Simulation summary

Q: What does r2SCAN ΔSCF on HSE06 geometries give for an O atom (bonded to 1 Al at 1.74 Å and 2 Hf at 1.99 to 2.76 Å; 3.2 Å from the defect's centre; 1.3 Å into the amorphous Al2O3 from the interface) at an O vacancy (charge -2; 0.5 Å into the amorphous Al2O3 from the interface) in a stack of amorphous HfO2 on amorphous Al2O3 (remark: atoms' shifts narrowly missed their lab check; one small model of the interface)?
A: The O 1s core-electron binding energy shift (ΔCEBE), zeroed at the interior average of the amorphous Al<sub>2</sub>O<sub>3</sub> film without the defect is -1.14 eV.

Task: estimate the HSE06 result for the point defect Cr<sub>Ga</sub> in gallium phosphide (charge -2, spin 5/2, about Td symmetry, nucleus: P with 3 Ga at 2.31 Å and 1 Cr at 2.40 Å, 2.4 Å from the atom with the most spin, mean of 4 alike) (remark: the isotropic part lacks core polarization).
Answer: eigenvalue of A(³¹P) closest to zero -39.3 MHz, middle principal phosphorus-31 HFC value by magnitude -39.3 MHz and ³¹P HFC A<sub>zz</sub> (principal value of largest magnitude) -42.5 MHz

Q: What does DD-r2SCAN give for vanadium at the Al position in sapphire (alumina) (M<sub>tot</sub> = 0 μ_B at q = +2, M<sub>tot</sub> = 1 μ_B at q = +1) (remark: such values missed their lab check)?
A: The vertical luminescence energy for conduction-band electron capture, initial defect charge +2 is 6.84 eV, the vertical optical ionization energy, electron to the conduction band, initial charge state +1 is 9.60 eV, the vertical PL energy, valence band hole captured by the defect at q = +1 is 0.55 eV and the vertical photoionisation energy for hole release from charge state +2 is 3.30 eV.

Q: What does DD-r2SCAN give for the C<sub>O</sub>-V<sub>O</sub> associate in baddeleyite-type hafnium oxide (on O bonded to 4 Hf at 2.20 Å on average and O bonded to 3 Hf at 2.08 Å on average, magnetization 0 μB per cell at charge +2 and 1 μB per cell at charge +1, not the lowest-energy form at charge +2) (remark: one charge is never the lowest (negative U); a lower electronic state was found; such values missed their lab check)?
A: The vertical luminescence energy for conduction-band electron capture, initial defect charge +2 is 0.97 eV and the vertical optical ionization energy, electron to the conduction band, initial charge state +1 is 5.93 eV.

Q: What does HSE06 give for Cl on C's site next to P on C's site in 4H-SiC in P63mc (4H polytype, charge -1, spin 1/2, on the hexagonal site of C and the quasi-cubic site of C, about C1 symmetry, nucleus: Cl with 2 Si at 2.13 to 2.38 Å, part of the defect, 2.38 Å from the atom with the most spin) (remark: probably depends on the cell's size; the isotropic part lacks core polarization; in a test radical the isotropic part was over 25% off the all-electron value)?
A: The ³⁵Cl principal hyperfine coupling constant of smallest magnitude is 30.7 MHz, the ³⁵Cl principal hyperfine coupling constant of intermediate magnitude is 31.7 MHz and the ³⁵Cl HFC tensor principal component (largest in magnitude) is 39.4 MHz.

Task: estimate the PBEsol ΔSCF on r2SCAN+rVV10 geometries result for a surface Mo atom (bonded to 10 Mo, and to O of the adsorbate; 0.1 Å above the adsorbate-free surface's top heavy atom) beside reacted WOCl4 (split into Cl3OW (on Mo) and Cl (on Mo)) on clean Mo(110) surface (0.89 nm⁻² coverage) (remark: its lab check passed, but had no case like this; other products may be lower).
Answer: Mo 3d5/2 core-level binding energy relative to E<sub>F</sub> (calibrated against one experimental peak) 227.92 eV and binding energy offset of the molybdenum 3d5/2 photoemission peak from the substrate's own peak 0.02 eV

Task: estimate the rev-vdW-DF2 on r2SCAN+rVV10 geometries result for the reaction Si-CH3 + H2S → Si-SH + CH4 of one molecule with one Si-CH3 bond in organosilicate glass (SiCOH) with one methyl group to each Si (modelled as Si22C22O33H66) (at one 1.85 Å bond picked as typical, with the attacked Si bonded to 3 O and 1 C, and the leaving C to 3 H and 1 Si at angles of 110°, 111° and 112° to the bond) (remark: barely checked against measurements; the glass is a bond-switching model; probably about 0.2 eV too low, to judge by coupled cluster on molecules).
Answer: energy of the activated complex relative to the free gas and the bare glass 2.23 eV and activation energy relative to the molecule's lowest-energy state next to the bond 2.62 eV

Q: What does rev-vdW-DF2//r2SCAN+rVV10 give for the reaction O-H* + SiMe4 → O-SiMe3* + CH4 (first ligand exchange) on amorphous SiO2 with 4.1 OH per nm² (1.45 nm² cell) (remark: r2SCAN+rVV10 missed its lab check on barriers; one patch of a glass that a learned potential made; the reference surface relaxed to a lower form)?
A: The forward barrier from the adsorbed state is 1.38 eV, the transition-state energy relative to the separated reactants is 0.79 eV, the reverse barrier from the adsorbed products is 2.49 eV and the overall barrier for reaction and desorption, taken as the largest uphill energy difference from any earlier to any later state is 1.38 eV.

Q: What does HISS give for interstitial H near the interface of HfO2/SiO2 on Si(001) (1.4 Å into the amorphous SiO2 from interface 1, the upper (001) face of Si against SiO2, bonded to 2 Si at charge +1, bonded to 1 Si at charge -1) (remark: one site in one model; shallow levels aren't counted; its rebonding leaves an atom further out short of a bond; its depth differs with its charge)?
A: The stable charge state at the Si VBM is 1 e and the thermodynamically stable charge state for E<sub>F</sub> at the Si CBM is -1 e.

Q: What does PBEsol ΔSCF on r2SCAN+rVV10 geometries give for a surface Ta atom (bonded to 10 Ta, and to 2 Cl and Ta of the adsorbate; level with the adsorbate-free surface's top heavy atom) beside reacted TaCl5 (split into Cl3Ta (on Ta) and 2 × Cl (on Ta)) on clean Ta(110) surface (0.81 nm⁻² coverage) (remark: its lab check passed, but had no case like this; other products may be lower)?
A: The Ta 4f7/2 core-level binding energy relative to E<sub>F</sub> (calibrated against one experimental peak) is 21.95 eV and the binding energy offset of the tantalum 4f7/2 photoemission peak from the substrate's own peak is 0.38 eV.

Task: estimate the DD-RSH-CAM result for the point defect As<sub>Mg</sub> in Zn<sub>7</sub>MgSe<sub>8</sub> in F-43m, No. 216 (chemically ordered alloy).
Answer: distance between As and its nearest neighbor Se in the 0 charge state 2.56 Å, magnitude of the As displacement from its lattice site for defect charge 0 0.79 Å, distance between As and its nearest neighbor Zn in the -1 charge state 2.54 Å and magnitude of the As displacement from its lattice site for defect charge -1 0.85 Å

Q: What does LAK on r2SCAN geometries give for an O atom (bonded to 1 In, 2 Ga and 1 Zn; 3.81 Å from the defect) at interstitial H (charge -1; as a hydroxyl; nearest metals Ga at 2.3 Å, Ga at 2.4 Å, Ga at 2.6 Å, Ga at 2.7 Å and Ga at 2.8 Å) in amorphous In-Ga-Zn-O (In:Ga:Zn = 1:4:1) (remark: such values missed their lab check; a learned potential made the glass; metals trap two of the electrons, and in HSE06 such forms are almost never as stable as charge +1; includes a lasting rearrangement of the glass)?
A: The ¹⁷O quadrupole coupling C_Q (eQV_zz/h) is 3.09 MHz.